Computed values

MgSbS$_3$, 2D form by PBE0@PBE => ionization energy 7.30 eV
orthorhombic TiGeO$_4$ [#65] by PET-MAD-S 1.6 (machine-learned potential) => cell volume per atom 9.9 Å^3/atom
ZrNbC2 [R-3m], W substituting for Nb, 1 in 7 by MACE-MPA-0 (machine-learned potential) => energy of substitution 1.13 eV
monoclinic PdNi [#12], (100) facet, 13.0 Å film by EAM (force field) => surface formation energy 1.55 J m-2